Compound	Space group	Functional	Shortest center-to-vertex distance in the Ta coordination polyhedron [Å]	Longest Ta bond length in the first coordination shell [Å]
indium orthotantalate	C2/m	r2SCAN meta-GGA	1.813	2.261